First-principles data

[r2SCAN-D4//ωB97X-D3(BJ)] gaseous AlH(OSiH3), name: hydrido(siloxo)aluminium (remark: not checked against measurements): vertical ionization energy = 8.03 eV, adiabatic ionization energy = 7.17 eV, vertical electron affinity = 0.79 eV, adiabatic electron affinity = 1.18 eV, anion vertical detachment energy = 1.67 eV
[RPBE//rev-vdW-DF2] the reaction CCCHO* → CHCC* + O* on Cu(111) (remark: not checked against measurements): reaction energy (each species adsorbed separately) = 1.04 eV
[HSE06] oxygen vacancy near the a-HfO2/a-InGa3Zn2O8 interface, at a depth of 6.3 Å in amorphous InGa3Zn2O8 from interface 1, with 2 Ga and 1 In nearest neighbors (remark: one site in one model; a metastable level; this method missed its lab check; includes rebonding): vertical level above valence band of amorphous InGa3Zn2O8 (charge +1 to 0) = 2.86 eV, relaxation energy after the vertical transition (charge +1 to 0) = 1.52 eV, vertical level above valence band of amorphous InGa3Zn2O8 (charge 0 to +1) = 0.25 eV, relaxation energy after the vertical transition (charge 0 to +1) = 1.09 eV, mass-weighted displacement ΔQ between the charge states (+1/0) = 15.3 amu^½ Å
[r2SCAN+rVV10] Ir(111) with a terrace O density of 1.0 per nm², etch step *IrO + *O → IrO2(g) (the Ir is an adatom, and takes O from the terrace), 1.02 nm² supercell (remark: not checked against measurements; a higher saddle may lie on the way): activation barrier = 1.04 eV, reverse barrier (from the adsorbed products) = 0.46 eV
[LAK on r2SCAN geometries] amorphous phase of InGaZnO4 (3 K/ps quench), O atom (bonded to 2 Ga and 1 Zn at 1.85 to 1.94 Å), quenched sample no. 1, free of defects (remark: such values missed their lab check; a learned potential made the glass): quadrupole coupling C_Q of ¹⁷O = 5.08 MHz
[r2SCAN+rVV10] HfCl4 on GaN(10-10) with full OH coverage of the top Ga atoms and full H coverage of the top N atoms (one per atom), 1.01 intact molecules per nm² (remark: not checked against measurements): adsorption energy (negative if bound) = -2.54 eV
[rev-vdW-DF2] SiFI2 adsorbed on C49 TiSi2(021) with Si termination (a < c < b setting) (remark: some starts fell apart, so it may be short-lived): net Bader charge on the adsorbate = -0.26 e, work function change on adsorption (one adsorbate per 1.36 nm²) = 0.00 eV, highest harmonic wavenumber of the adsorbate = 793 cm-1
[scalar-relativistic Hartree-Fock] two-atom system of uncharged B and Cd in free space, lowest state found, referenced to the free atoms (remark: not checked against measurements): interaction energy (0.4 Å apart) = 949.9 eV, interaction energy (0.45 Å apart) = 698.4 eV, interaction energy (0.5 Å apart) = 528.2 eV, interaction energy (0.6 Å apart) = 309.8 eV, interaction energy (0.7 Å apart) = 180.0 eV, interaction energy (0.8 Å apart) = 107.0 eV
[DD-r2SCAN] 4H-SiC (P63mc), interstitial H, net spin 0 μB at charge +1 and 1 μB at charge 0 (remark: one charge is never the lowest (negative U); one vibration describes it poorly; from an extrapolated curve; such barriers missed their lab check, and real ones can be far lower): classical capture barrier from the configuration-coordinate curves (electron capture at charge +1) = 0.13 eV, Marcus capture barrier (electron capture at charge +1) = 0.14 eV, Marcus capture barrier (hole capture at charge 0) = 0.01 eV
[LAK on r2SCAN geometries] amorphous Ga-Zn-O with Ga:Zn = 1:2, Zn atom (bonded to 4 O; 2.49 Å from the defect) at interstitial H (charge +1; as a hydroxyl; nearest metals Zn at 2.5 Å, Zn at 2.5 Å, Zn at 2.7 Å, Zn at 2.9 Å and Zn at 3.2 Å) (remark: such values missed their lab check; a learned potential made the glass; includes a lasting rearrangement of the glass): quadrupole coupling C_Q of ⁶⁷Zn = -30.9 MHz
[r2SCAN+rVV10] SiMe3(NHSiMe3) adsorbed on amorphous Si3N4 with 4.3 NH2 and 4.3 NH per nm², 0.86 intact molecules per nm² (remark: not checked against measurements; one small patch, and a learned potential made the glass; the surface is metastable, as it has a lower form): adsorption energy (negative if bound) = -0.82 eV
[rev-vdW-DF2] an adlayer of NiCp on Ni/Si-terminated NiSi(010) (axes b < a < c), 1.16 nm² cell (remark: a forced packing, past saturation): work function (4.3 per nm²) = 4.24 eV, mean Bader charge per adsorbate (4.3 per nm²) = -0.42 e
[CCSD(T)//ωB97X-D3(BJ)] gas-phase dissociative electron attachment e⁻ + AlMe(Me-amd) → AlMe + Me-amd⁻, Me-amd: N,N'-dimethylacetamidinato (remark: not checked against measurements): thermochemical threshold energy at 0 K = 1.62 eV
[r2SCAN] W (Im-3m), F migration by the interstitial mechanism, path: the lowest for long-range travel (remark: the same calculation in PBEsol missed its lab check): migration volume (positive if pressure raises the barrier) = 0.1 Å³, slope of the migration barrier with tensile biaxial strain in the (110) plane (minimum over orientations) = -140 meV/%, slope of the migration barrier with tensile biaxial strain in the (110) plane (maximum over orientations) = 26 meV/%, slope of the migration barrier with tensile strain under uniaxial stress along [100] (minimum over orientations) = -76 meV/%, slope of the migration barrier with tensile strain under uniaxial stress along [100] (maximum over orientations) = 36 meV/%
[r2SCAN+rVV10] 4-atom Cu nanocluster on NH2- and H-functionalized Si(100)-(2×1) (one of each per dimer, all NH2 along one edge of the row), no chemical reaction with the support (remark: this method missed its lab check; may include a change of the surface itself; an atom lies within the surface; rests on an intact structure that is metastable against reacting with the surface): energy of the heaped or upright form less the flat-lying form = -0.05 eV
[r2SCAN ΔSCF on r2SCAN+rVV10 geometries] hydroxylated monoclinic HfO2(-111), with 2.3 terminal OH and 2.3 bridging OH per nm², C atom (bonded to H, O and C, and to O of the surface) of intact adsorbed butanal, coverage 0.76 per nm² (remark: its lab check passed, but had no case like this; a bond of the surface opens): core-level C 1s binding energy (from the vacuum level of the adsorbate-free surface, calibrated to one measured line) = 292.26 eV
[HSE06] rutile magnesium fluoride, P_i (remark: a lower state may be missing; the host's gap may be too narrow; this method missed its lab check): transition level above valence band (0/-1) = 6.43 eV, transition level below conduction band (0/-1) = 3.04 eV, transition level above valence band (-1/-3) = 8.24 eV, transition level below conduction band (-1/-3) = 1.23 eV
[PBEsol + transition-state theory with r2SCAN vibrations] Co adatom on Si-terminated fluorite CoSi2(311), lowest-energy termination, no surface reconstruction (remark: the same calculation in r2SCAN missed its lab check on pure metals' adatoms; its lowest form is Si vacancy plus Si adatom plus Co adatom; the vibrations may not be converged with the k-points; the vibrations' electronic state is unsure; this ideal face wouldn't be stable in equilibrium): log10 of the defect's own diffusion coefficient in cm²/s at 300 °C (along [0-11]) = -15.3, log10 of the surface mass-transport diffusivity δD in cm³/s at 100 °C (along [0-11], stoichiometric crystal) = -39.5, log10 of the surface mass-transport diffusivity δD in cm³/s at 300 °C (along [0-11], stoichiometric crystal) = -29.7, log10 of the surface mass-transport diffusivity δD in cm³/s at 400 °C (along [0-11], stoichiometric crystal) = -26.9
[r2SCAN] HfN (Fm-3m), Au migration by the vacancy mechanism, on N's site, paired with a vacancy of N: Bader charge of Au (at the transition state) = -1.66 e, magnetic moment of Au (at the transition state) = 0.0 μB, relaxation volume (at the transition state) = 21.8 Å³, shortest Au-Hf distance (at the transition state) = 2.30 Å, shortest Au-N distance (at the transition state) = 2.87 Å
[HSE06 ΔSCF on r2SCAN+rVV10 geometries] amorphous Al2O3 bearing 7.2 OH groups per square nanometer, surface Al atom (bonded to 4 O, and to Si of the adsorbate; 1.6 Å below the adsorbate-free surface's top heavy atom) beside reacted SiCl2 (turned into Cl2HOSi (with OH from the slab, on Al)), at a coverage of 0.90/nm² (remark: its lab check passed, but had no case like this; one small patch, and a learned potential made the glass; the surface is metastable, as it has a lower form; its calibration, in a metal, may not carry over; other products may be lower): core-level Al 2p3/2 binding energy (from the vacuum level of the adsorbate-free surface, calibrated to one measured line) = 78.94 eV
[CCSD(T)//ωB97X-D3(BJ)] gaseous W(OMe)2, name: dimethoxotungsten (remark: not checked against measurements; a ground state's spin is unsure; the ion is at best metastable): adiabatic electron affinity = 0.07 eV
[PBEsol (partly with r2SCAN force constants) + T-matrix and Boltzmann transport] rutile tin dioxide, Zn_Sn, charge -2, defect conc. 1E20 cm-3, w/o free-carrier scattering (remark: the same calculation in r2SCAN missed its lab check on dopants that give free carriers; the change in the bonds probably reaches beyond the atoms calculated): mean phonon-defect scattering rate from the mass change alone (1.5 THz) = 0.19 ns⁻¹, mean phonon-defect scattering rate from the mass change alone (2 THz) = 0.67 ns⁻¹, mean phonon-defect scattering rate from the mass change alone (3 THz) = 5.6 ns⁻¹, mean phonon-defect scattering rate from the mass change alone (4 THz) = 22 ns⁻¹, mean phonon-defect scattering rate from the mass change alone (6 THz) = 23 ns⁻¹, mean phonon-defect scattering rate from the mass change alone (8 THz) = 41 ns⁻¹
[HSE06 on r2SCAN geometries] amorphous In-Ga-Zn oxide (In:Ga:Zn = 5:1:6), O atom (bonded to 1 In and 3 Zn at 1.93 to 2.21 Å), defect-free, quenched sample 4 (remark: such values missed their lab check; a learned potential made the glass): quadrupole coupling C_Q of ¹⁷O = 3.64 MHz
[LAK on r2SCAN geometries] amorphous In-Zn oxide (In:Zn = 1:1), In atom (bonded to 5 O; 3.59 Å from the defect) at interstitial H (charge +1; as a hydroxyl; nearest metals In at 2.5 Å, In at 2.6 Å, In at 2.9 Å, In at 3.2 Å and Zn at 3.2 Å) (remark: such values missed their lab check, which had only other elements; a learned potential made the glass; includes a lasting rearrangement of the glass): quadrupole coupling C_Q of ¹¹⁵In = -206 MHz